compound & case & method & remark & lower limit of log10 of the uptake rate on Mo(110) over that on hydroxylated Si₃N₄ at 550 °C & upper-bound estimate of the decadic logarithm of the uptake-rate ratio of Mo(110) to hydroxylated Si₃N₄ at 550 °C \\
\hline
bare Mo(110) vs. the (0001) face of β-Si₃N₄ with 6.0 OH and 6.0 NH per nm² & initial uptake of MoCl5 after the inhibitor pyridine (100 Pa; a layer with a one-molecule gap in each cell wherever it stays), precursor supplied at 10 Pa & transition-state theory on rev-vdW-DF2//r2SCAN+rVV10 (no better than guessing on published processes) & this method missed its lab check on sticking probabilities; first steps on ideal surfaces, not a film's selectivity; the limits are for a further step that takes 1 s or no time; the slab has a lower form; this approach missed its lab check on selectivity; uptake on Mo(110) may be too high; uptake on hydroxylated Si3N4 may be too high & 2.7 & 5.7 \\